Calculated properties

formula  system  method  remark  result
bare AlN(10-10)  C atom (in C2H6N; bonded to 2 H and N, and to N of the surface) of reacted Sn(NMe2)4 (split into C4H12N2Sn (on Al and N), C2H6N (on Al and N) and C2H6N (on Al)), coverage 0.59 per nm²  r²SCAN ΔSCF on r²SCAN+rVV10 geometries  its lab check passed, but had no case like this; other products may be lower  EB(C 1s) (adsorbate-free surface E_vac = 0, calibrated to one experimental line) 291.70 eV
amorphous Al2O3 with 7.2 OH groups/nm²  C atom (bonded to 3 H and C; one of 8 alike) of intact adsorbed Hf(OiPr)4, coverage 0.45 × 10¹⁴ cm⁻²  PBEsol ΔSCF on r²SCAN+rVV10 geometries  its lab check passed, but had no case like this; one small patch, and a learned potential made the glass; the surface is metastable, as it has a lower form  EB(C 1s) (adsorbate-free surface E_vac = 0, calibrated to one experimental line) 289.41 eV
α-cristobalite SiO2(101) with 4.9 single silanols per nm²  C atom (in a molecule with no bond to the surface; bonded to 3 H and C) of intact adsorbed (1,3-cyclohexadiene)(methylcyclopentadienyl)iridium, coverage 0.61 per nm²  HSE06 ΔSCF on r²SCAN+rVV10 geometries  its lab check passed, but had no case like this  EB(C 1s) (adsorbate-free surface E_vac = 0, calibrated to one experimental line) 290.33 eV
pristine copper (111) substrate  C atom (in C6H18N3Sn; bonded to 3 H and N; one of 6 alike) of reacted Sn(NMe2)4 (split into C6H18N3Sn (on Cu) and C2H6N (on Cu)), coverage 0.67 × 10¹⁴ cm⁻²  PBEsol ΔSCF on r²SCAN+rVV10 geometries  its lab check passed, but had no case like this; other products may be lower  C 1s binding energy (referenced to the Fermi level, calibrated to one measured line) 284.90 eV
pristine NiSi(010) in the Pnma setting with b as the smallest lattice parameter  C atom (in C2H6Pt; bonded to 3 H and Pt) of reacted Pt(MeCp)Me3 (split into C2H6Pt (on Ni and Si), C6H7 (on Ni and Si) and CH3 (on Si)), coverage 0.89 × 10¹⁴ cm⁻²  RPBE ΔSCF on r²SCAN+rVV10 geometries  its lab check passed, but had no case like this; the thin slab distorts; the surface is metastable, as it has a lower form; other products may be lower  C 1s binding energy (referenced to the Fermi level, calibrated to one measured line) 283.48 eV
clean m-HfO2(001)  C atom (in C5HF6O2; bonded to O and 2 C) of reacted hexafluoroacetylacetone (enol) (split into C5HF6O2 (on Hf and O) and H (on O)), coverage 0.95 × 10¹⁴ cm⁻²  HSE06 ΔSCF on r²SCAN+rVV10 geometries  its lab check passed, but had no case like this; the surface is metastable, as it has a lower form; other products may be lower  EB(C 1s) (adsorbate-free surface E_vac = 0, calibrated to one experimental line) 291.80 eV
hydroxylated anatase TiO2(001), with 4.7 terminal OH per nm²  C atom (bonded to H, C and N; 1.2 Å above the adsorbate-free surface's top heavy atom) of intact adsorbed imidazole, coverage 0.78 per nm²  PBEsol ΔSCF on r²SCAN+rVV10 geometries  the real surface's full reconstruction is left out  EB(C 1s) (adsorbate-free surface E_vac = 0, calibrated to one experimental line) 291.13 eV
H-covered Ge(100)-p(2×1) with all dimers doubly occupied (one H per dimer Ge)  C atom (in CH3; bonded to 3 H, and to Ge of the surface) of reacted InMe3 (split into C2H6In (on Ge) and CH3 (on Ge)), coverage 0.78 × 10¹⁴ cm⁻²  r²SCAN ΔSCF on r²SCAN+rVV10 geometries  its lab check passed, but had no case like this; other products may be lower  EB(C 1s) (adsorbate-free surface E_vac = 0, calibrated to one experimental line) 289.09 eV
(111) face of TiN with NH filling all positions of the missing next nitrogen layer  C atom (in C4H12NSi; bonded to 3 H and C; one of 2 alike) of the adsorbed product of the step N-H* + SiH2(NEt2)2 → N-SiH2(NEt2)* + HNEt2, coverage 1.08 × 10¹⁴ cm⁻²  RPBE ΔSCF on r²SCAN+rVV10 geometries  its lab check passed, but had no case like this; an idealized termination; the product may have lower forms; the hole is probably overscreened in this small cell; a charge-transfer final state, so the main line may lie higher  C 1s binding energy (referenced to the Fermi level, calibrated to one measured line) 286.19 eV
pristine ruthenium (0001) substrate  C atom (bonded to 2 H, C and P) of intact adsorbed BuPO3H2, coverage 0.63 × 10¹⁴ cm⁻²  PBEsol ΔSCF on r²SCAN+rVV10 geometries  its lab check passed, but had no case like this  C 1s binding energy (referenced to the Fermi level, calibrated to one measured line) 284.93 eV
unpassivated diamond (100) 2×1 with symmetric dimers  surface C atom (bonded to 3 C, and to C of the adsorbate; 0.2 Å above the adsorbate-free surface's top heavy atom) beside reacted SiMe3(NMe2) (split into C4H12NSi (on C) and CH3 (on C)), coverage 0.99 × 10¹⁴ cm⁻²  HSE06 ΔSCF on r²SCAN+rVV10 geometries  its lab check passed, but had no case like this; other products may be lower  EB(C 1s) (adsorbate-free surface E_vac = 0, calibrated to one experimental line) 290.78 eV; EB(C 1s) − EB(substrate C 1s) -0.22 eV
hydroxylated wurtzite ZnO(0001) (5.6 bridging OH/nm²)  C atom (in C4H10AlO; bonded to H, O and 2 C) of the adsorbed product of the step O-H* + AlMe2(OiPr) → O-AlMe(OiPr)* + CH4, coverage 0.92 × 10¹⁴ cm⁻²  HSE06 ΔSCF on r²SCAN+rVV10 geometries  its lab check passed, but had no case like this; the slab has an unscreened polarization field; the slab's own field lowers the top's lines by roughly 0.2 eV against the substrate's; the product may have lower forms  EB(C 1s) (adsorbate-free surface E_vac = 0, calibrated to one experimental line) 289.86 eV
hydroxylated monoclinic ZrO2(-111), with 2.3 terminal OH, 2.3 bridging OH and 2.3 H2O per nm²  C atom (in C2H6In; bonded to 3 H and In; one of 2 alike) of the adsorbed product of the step O-H* + InMe3 → O-InMe2* + CH4, coverage 0.75 per nm²  r²SCAN ΔSCF on r²SCAN+rVV10 geometries  its lab check passed, but had no case like this; the product may have lower forms  EB(C 1s) (adsorbate-free surface E_vac = 0, calibrated to one experimental line) 288.74 eV
(2×2)-O_fcc/Ir(111) at θ_O = 0.25  C atom (in C3CoNO4; bonded to O, and to O and Ir of the surface) of reacted Co(CO)3(NO) (split into C2CoNO3 (on Ir) and CO (on Ir and O)), coverage 0.98 × 10¹⁴ cm⁻²  r²SCAN ΔSCF on r²SCAN+rVV10 geometries  its lab check passed, but had no case like this; other products may be lower  C 1s binding energy (referenced to the Fermi level, calibrated to one measured line) 286.54 eV
β-Si3N4(0001) with 6.0 NH2 and 6.0 NH per nm²  C atom (in a molecule with no bond to the surface; bonded to 3 H and C; one of 3 alike) of intact adsorbed dicobalt hexacarbonyl tert-butylacetylene, coverage 0.67 per nm²  r²SCAN ΔSCF on r²SCAN+rVV10 geometries  its lab check passed, but had no case like this  EB(C 1s) (adsorbate-free surface E_vac = 0, calibrated to one experimental line) 289.54 eV
In2O3(111) (bixbyite, clean surface)  C atom (bonded to H and 2 C) of intact adsorbed hexafluoroacetylacetone (enol), coverage 0.56 × 10¹⁴ cm⁻²  PBEsol ΔSCF on r²SCAN+rVV10 geometries  its lab check passed, but had no case like this  EB(C 1s) (adsorbate-free surface E_vac = 0, calibrated to one experimental line) 289.43 eV